| Crystal | Case | Theory | Hirshfeld charge on the Ta atom [e] | Least positive Hirshfeld charge on one F atom [e] | Most positive Hirshfeld charge on one F atom [e] | Hirshfeld charge on the phosphine ligand [e] | Hirshfeld spin population on the Ta atom | Lowest Hirshfeld spin population on one F atom |
|---|---|---|---|---|---|---|---|---|
| gaseous TaF5(PH3)⁻ | doublet, anion of: pentafluoro(phosphine)tantalum | ωB97X-D3(BJ) | 0.51 | -0.36 | -0.29 | 0.10 | 0.65 | 0.01 |